Simulation summary

Task: estimate the PBE+D3(BJ) result for an atomically thin sheet of In3GaS4 (remark: doubtful: the cell and its end members may not have kept one structure).
Answer: energy of mixing from InS and GaS as such sheets 15.62 meV/atom

Task: estimate the LDA result for a (001)-oriented surface of beta-iron tetraphosphide (19.2 Å thick film) (remark: doubtful).
Answer: work function 5.4 eV